| Crystal | System | Functional | d_min(Ni-Ru) [Å] | q_Bader(Ni solute) [e] | Change in grain boundary normal expansion with respect to the clean boundary [Å] |
|---|---|---|---|---|---|
| Ni solute at the (11-21)[1-100] STGB in hcp Ru | sitting substitutionally on Ru positions, solute excess counted as 2.39 solute atoms per nm² | r2SCAN | 2.50 | 0.03 | -0.04 |